- NaYS2 (R-3m, #166), Bi_Y defect, 1 in 7: PBEsol (remark: doubtful: it includes the strain energy of another functional's geometry) substitution energy E_sub 4.63 eV
- InGaPAs (I212121, #24): PBEsol lattice constant a 5.748 angstrom, b lattice parameter 5.751 angstrom, c-axis lattice parameter 11.59 angstrom
- InAlPAs (P3m1, #156): r2SCAN+D3(BJ) volume 23.9 Å³ per atom
- TiNbB2 (Amm2, #38): LDA density of states within about 0.2 eV of the Fermi energy 0.413 states/eV per atom, mean magnitude of the group velocity on the Fermi surface 4.285 10⁵ m/s
- Nb2CP MAX phase, neutral V_Nb defect, 32-atom cell: r²SCAN mean radial displacement of the defect's first coordination shell (positive outward) -0.012 angstrom, maximum host-atom displacement 0.090 angstrom
- Sr2Ca2SnGe (Pmn21, #31): PET-OMat-S (machine-learned potential) K0 29 GPa
- GeBi2Se4 (R3m, #160), Sb_Ge defect, 1 in 4: r2SCAN+rVV10 lattice constant a 4.102 angstrom, c-axis lattice parameter 39.95 angstrom, ⟨d⟩ from the doped site to its 3 NNs 2.717 angstrom, per-atom volume change ΔV/V0 1.560 %
- AlInGa6As8 (Pm, #6): MACE-MPA-0 (machine-learned potential) Voigt–Reuss–Hill shear modulus 29.15 GPa, E_Hill 75.62 GPa, highest zone-center phonon frequency of the computed cell 340.0 cm⁻¹, E_mix (ref. InGa3As4 and AlGa3As4, both R3m) 0.975 meV per atom
- Au3Bi (Pmmn), (100) surface, 11.6 Å film: PBE+D4 WF 4.74 eV
- Sn2SiGeO8 (Pm, #6): HSE06 (remark: doubtful: it includes the strain energy of another functional's geometry) E_mix (ref. SnSiO4 and SnGeO4, both Pmn21) 3.455 meV per atom
- VSn4S5Se5 (Cm, #8): r²SCAN largest atomic spin magnetic moment 1.245 μ_B
- Sn2S2SeTe (P3m1, #156), neutral V_Sn defect (next to 3 S and 3 Se), 24-atom cell: r2SCAN+D3(BJ) mean radial displacement of the defect's first coordination shell (positive outward) -0.031 angstrom, maximum host-atom displacement 1.720 angstrom